First-principles data

- tetragonal SiC3 in P-4m2, tetragonal: GGA-PBE (remark: doubtful: it includes the strain energy of another functional's geometry) ΔE_mix vs. Fd-3m C and Fd-3m Si 404.3 meV/atom
- 3C-SiC: MACE-MPA-0 (machine-learned potential) ΔE_mix vs. Fd-3m C and Fd-3m Si -277.9 meV/atom
- cubic Si5C3 in P-43m, cubic: GGA-PBEsol (remark: doubtful) ΔE_mix vs. Fd-3m C and Fd-3m Si 170.3 meV/atom
- Si7C in P-43m: Tersoff (force field) ΔE_mix vs. Fd-3m C and Fd-3m Si 84.44 meV/atom
- cubic Si3C5 in P-43m, cubic: GGA-PBE (remark: doubtful) ΔE_mix vs. Fd-3m C and Fd-3m Si 173.1 meV/atom